Calculated properties

Calculations on gaseous SnMe(CF3) (name: methyl(trifluoromethyl)tin) with binary-encounter-Bethe (BEB) theory on G0W0 levels//ωB97X-D3(BJ) (remark: not checked against measurements) yield a Maxwellian electron-impact ionization rate coefficient at Te = 2 eV of 3.3e-16 m³/s, a Maxwellian electron-impact ionization rate coefficient at Te = 3 eV of 2.4e-15 m³/s, a Maxwellian electron-impact ionization rate coefficient at Te = 5 eV of 1.5e-14 m³/s and a Maxwellian electron-impact ionization rate coefficient at Te = 10 eV of 7.7e-14 m³/s.

With binary-encounter-Bethe (BEB) theory on Hartree-Fock orbitals with an ωB97M-V threshold, we obtain for gaseous Hf(NEt2) (name: (diethylamido)hafnium) (remark: not checked against measurements) a Maxwellian electron-impact ionization rate coefficient at Te = 2 eV of 3.9e-15 m³/s and a Maxwellian electron-impact ionization rate coefficient at Te = 3 eV of 1.5e-14 m³/s.

With binary-encounter-Bethe (BEB) theory on G0W0 levels//ωB97X-D3(BJ), we obtain for gaseous GeCl(OEt) (name: chloro(ethoxo)germanium) (remark: not checked against measurements) a Maxwellian electron-impact ionization rate coefficient at Te = 2 eV of 3.1e-16 m³/s, a Maxwellian electron-impact ionization rate coefficient at Te = 3 eV of 2.8e-15 m³/s, a Maxwellian electron-impact ionization rate coefficient at Te = 5 eV of 1.9e-14 m³/s and a Maxwellian electron-impact ionization rate coefficient at Te = 10 eV of 1e-13 m³/s.

Calculations on gaseous AsF (name: arsenic monofluoride) with binary-encounter-Bethe (BEB) theory on G0W0 levels//ωB97X-D3(BJ) (remark: not checked against measurements) yield a Maxwellian electron-impact ionization rate coefficient at Te = 2 eV of 1.9e-16 m³/s, a Maxwellian electron-impact ionization rate coefficient at Te = 3 eV of 1.3e-15 m³/s, a Maxwellian electron-impact ionization rate coefficient at Te = 5 eV of 7.6e-15 m³/s and a Maxwellian electron-impact ionization rate coefficient at Te = 10 eV of 3.6e-14 m³/s.

Calculations on gaseous HfCl3(OEt) (name: trichloro(ethoxo)hafnium) with binary-encounter-Bethe (BEB) theory on Hartree-Fock orbitals with an ωB97M-V threshold (remark: not checked against measurements) yield a Maxwellian electron-impact ionization rate coefficient at Te = 2 eV of 2.4e-16 m³/s and a Maxwellian electron-impact ionization rate coefficient at Te = 3 eV of 2.6e-15 m³/s.

Calculations on gaseous PtCl2 (name: platinum dichloride) with binary-encounter-Bethe (BEB) theory on G0W0 levels//ωB97X-D3(BJ) (remark: not checked against measurements) yield a Maxwellian electron-impact ionization rate coefficient at Te = 2 eV of 2.7e-16 m³/s, a Maxwellian electron-impact ionization rate coefficient at Te = 3 eV of 2.5e-15 m³/s, a Maxwellian electron-impact ionization rate coefficient at Te = 5 eV of 1.7e-14 m³/s and a Maxwellian electron-impact ionization rate coefficient at Te = 10 eV of 9.1e-14 m³/s.

Calculations on gaseous Co(CO)3 (name: tricarbonylcobalt) with binary-encounter-Bethe (BEB) theory on G0W0 levels//ωB97X-D3(BJ) (remark: not checked against measurements) yield a Maxwellian electron-impact ionization rate coefficient at Te = 2 eV of 4.5e-16 m³/s, a Maxwellian electron-impact ionization rate coefficient at Te = 3 eV of 2.7e-15 m³/s, a Maxwellian electron-impact ionization rate coefficient at Te = 5 eV of 1.5e-14 m³/s and a Maxwellian electron-impact ionization rate coefficient at Te = 10 eV of 7.7e-14 m³/s.

Calculations on gaseous VEt4 (name: tetraethylvanadium) with binary-encounter-Bethe (BEB) theory on G0W0 levels//ωB97X-D3(BJ) (remark: not checked against measurements) yield a Maxwellian electron-impact ionization rate coefficient at Te = 2 eV of 1e-15 m³/s, a Maxwellian electron-impact ionization rate coefficient at Te = 3 eV of 7.2e-15 m³/s, a Maxwellian electron-impact ionization rate coefficient at Te = 5 eV of 4.4e-14 m³/s and a Maxwellian electron-impact ionization rate coefficient at Te = 10 eV of 2.2e-13 m³/s.